Calculated properties

Calculations on trigonal Cu2CoLa6Ba3 [P-31m, trigonal] with PET-OMat-S (machine-learned potential) (remark: doubtful: the cell and its end members may not have kept one structure) yield a mixing energy relative to BaLa2Co and BaLa2Cu in the P-3m1 structure of -15.58 meV/atom.